{"formula": "La₂Rh", "sg": "P3̄m1", "xc": "N12", "ab-plane ρ × λ [10⁻¹⁶ Ω m²]": 13.27, "ρλ figure of merit for c-axis transport [10⁻¹⁶ Ω m²]": 14.13}
{"formula": "WRh₂Al", "sg": "I4/mmm", "case": "at the lattice parameters of TaRh₂Al", "xc": "r2SCAN", "ab-plane ρ × λ [10⁻¹⁶ Ω m²]": 8.169, "ρλ figure of merit for c-axis transport [10⁻¹⁶ Ω m²]": 9.653}
{"formula": "Sc2GaC", "sg": "R3m", "case": "on the lattice of Ti2GaC", "xc": "PBEsol", "ab-plane ρ × λ [10⁻¹⁶ Ω m²]": 10.85, "ρλ figure of merit for c-axis transport [10⁻¹⁶ Ω m²]": 17.61}
{"formula": "RuRh₂Al₃", "sg": "P4/mmm", "xc": "PBEsol", "ab-plane ρ × λ [10⁻¹⁶ Ω m²]": 14.12, "ρλ figure of merit for c-axis transport [10⁻¹⁶ Ω m²]": 19.12, "Poisson's ratio νH in the Hill approximation": 0.260, "vL (polycrystal) [km s⁻¹]": 6.803, "vt (polycrystal) [km s⁻¹]": 3.877, "elastic-constant Debye temperature TD [K]": 543.8}
{"formula": "BaAlCu₂", "sg": "R3m", "case": "at the lattice parameters of BaMgCu₂", "xc": "PBEsol", "ab-plane ρ × λ [10⁻¹⁶ Ω m²]": 10.90, "ρλ figure of merit for c-axis transport [10⁻¹⁶ Ω m²]": 31.15}
{"formula": "ZrCuAg₂", "sg": "I4/mmm", "xc": "r2SCAN", "ab-plane ρ × λ [10⁻¹⁶ Ω m²]": 10.88, "ρλ figure of merit for c-axis transport [10⁻¹⁶ Ω m²]": 24.62}
{"formula": "Sc₃Zn₂Cd", "sg": "P4/mmm", "xc": "PBEsol", "ab-plane ρ × λ [10⁻¹⁶ Ω m²]": 12.47, "ρλ figure of merit for c-axis transport [10⁻¹⁶ Ω m²]": 13.65, "Poisson's ratio νH in the Hill approximation": 0.266, "vL (polycrystal) [km s⁻¹]": 5.045, "vt (polycrystal) [km s⁻¹]": 2.850, "elastic-constant Debye temperature TD [K]": 353.6}
{"formula": "IrRh", "sg": "I4₁/amd", "xc": "r2SCAN", "ab-plane ρ × λ [10⁻¹⁶ Ω m²]": 4.019, "ρλ figure of merit for c-axis transport [10⁻¹⁶ Ω m²]": 4.809}
{"formula": "TiTa₂", "sg": "I4/mmm", "xc": "N12", "ab-plane ρ × λ [10⁻¹⁶ Ω m²]": 4.163, "ρλ figure of merit for c-axis transport [10⁻¹⁶ Ω m²]": 5.539}
{"formula": "TaCuGa₂", "sg": "P4/mmm", "xc": "r2SCAN", "ab-plane ρ × λ [10⁻¹⁶ Ω m²]": 16.47, "ρλ figure of merit for c-axis transport [10⁻¹⁶ Ω m²]": 15.09}
{"formula": "MgNiIn", "sg": "I4mm", "case": "on the lattice of MgPtIn", "xc": "PBEsol", "ab-plane ρ × λ [10⁻¹⁶ Ω m²]": 10.88, "ρλ figure of merit for c-axis transport [10⁻¹⁶ Ω m²]": 13.26}
{"formula": "Lu₂Mg", "sg": "P6₃/mmc", "xc": "PBEsol", "ab-plane ρ × λ [10⁻¹⁶ Ω m²]": 20.06, "ρλ figure of merit for c-axis transport [10⁻¹⁶ Ω m²]": 20.79, "Poisson's ratio νH in the Hill approximation": 0.250, "vL (polycrystal) [km s⁻¹]": 3.218, "vt (polycrystal) [km s⁻¹]": 1.857, "elastic-constant Debye temperature TD [K]": 207.0}
{"formula": "MgTiAgIn", "sg": "P4mm", "xc": "SG4", "ab-plane ρ × λ [10⁻¹⁶ Ω m²]": 14.12, "ρλ figure of merit for c-axis transport [10⁻¹⁶ Ω m²]": 13.01}
{"formula": "MgAu2Al", "sg": "P4/mmm", "xc": "r2SCAN", "ab-plane ρ × λ [10⁻¹⁶ Ω m²]": 9.094, "ρλ figure of merit for c-axis transport [10⁻¹⁶ Ω m²]": 13.24}
{"formula": "YRuIrSi₂", "sg": "I4̄m2", "xc": "PBEsol", "ab-plane ρ × λ [10⁻¹⁶ Ω m²]": 18.72, "ρλ figure of merit for c-axis transport [10⁻¹⁶ Ω m²]": 9.476, "Poisson's ratio νH in the Hill approximation": 0.259, "vL (polycrystal) [km s⁻¹]": 5.933, "vt (polycrystal) [km s⁻¹]": 3.386, "elastic-constant Debye temperature TD [K]": 442.9}
{"formula": "Sr2CuSi", "sg": "R3m", "xc": "PBEsol", "ab-plane ρ × λ [10⁻¹⁶ Ω m²]": 16.10, "ρλ figure of merit for c-axis transport [10⁻¹⁶ Ω m²]": 157.6, "Poisson's ratio νH in the Hill approximation": 0.287}
{"formula": "CaNiSi3", "sg": "I4mm", "xc": "PBEsol", "ab-plane ρ × λ [10⁻¹⁶ Ω m²]": 13.65, "ρλ figure of merit for c-axis transport [10⁻¹⁶ Ω m²]": 19.69, "Poisson's ratio νH in the Hill approximation": 0.276, "vL (polycrystal) [km s⁻¹]": 6.842, "vt (polycrystal) [km s⁻¹]": 3.807, "elastic-constant Debye temperature TD [K]": 503.8}
{"formula": "BaMgCd", "sg": "P6̄m2", "case": "at the lattice parameters of BaMgAg", "xc": "r2SCAN", "ab-plane ρ × λ [10⁻¹⁶ Ω m²]": 16.06, "ρλ figure of merit for c-axis transport [10⁻¹⁶ Ω m²]": 14.47}
{"formula": "bcc Ta", "case": "-1.5% biaxial strain parallel to (111)", "xc": "PBEsol", "ab-plane ρ × λ [10⁻¹⁶ Ω m²]": 4.098, "ρλ figure of merit for c-axis transport [10⁻¹⁶ Ω m²]": 3.981, "energy relative to the unstrained structure [meV per atom]": 7.026, "mean biaxial stress (tension positive) [GPa]": -4.564}
{"formula": "Sr₂ZnCuAs₂", "sg": "P6̄m2", "xc": "PBEsol", "ab-plane ρ × λ [10⁻¹⁶ Ω m²]": 16.39, "ρλ figure of merit for c-axis transport [10⁻¹⁶ Ω m²]": 105.4, "Poisson's ratio νH in the Hill approximation": 0.247, "vL (polycrystal) [km s⁻¹]": 4.291, "vt (polycrystal) [km s⁻¹]": 2.487, "elastic-constant Debye temperature TD [K]": 291.1}
{"formula": "ZnAg", "sg": "R-3m", "xc": "PBEsol", "ab-plane ρ × λ [10⁻¹⁶ Ω m²]": 8.646, "ρλ figure of merit for c-axis transport [10⁻¹⁶ Ω m²]": 8.117}
{"formula": "Ag", "sg": "Fm-3m", "case": "+1.6% uniaxial strain along [111], other dimensions held", "xc": "PBEsol", "ab-plane ρ × λ [10⁻¹⁶ Ω m²]": 8.435, "ρλ figure of merit for c-axis transport [10⁻¹⁶ Ω m²]": 8.520, "energy relative to the unstrained structure [meV per atom]": 2.317, "uniaxial stress (+ tensile, − compressive) [GPa]": 2.899}
{"formula": "MoPt", "sg": "P6̄m2", "xc": "PBEsol", "ab-plane ρ × λ [10⁻¹⁶ Ω m²]": 6.416, "ρλ figure of merit for c-axis transport [10⁻¹⁶ Ω m²]": 6.331}
{"formula": "ScZn₂Al", "sg": "P4/mmm", "case": "at the lattice parameters of ScZn₂Ga", "xc": "r2SCAN", "ab-plane ρ × λ [10⁻¹⁶ Ω m²]": 9.304, "ρλ figure of merit for c-axis transport [10⁻¹⁶ Ω m²]": 8.358}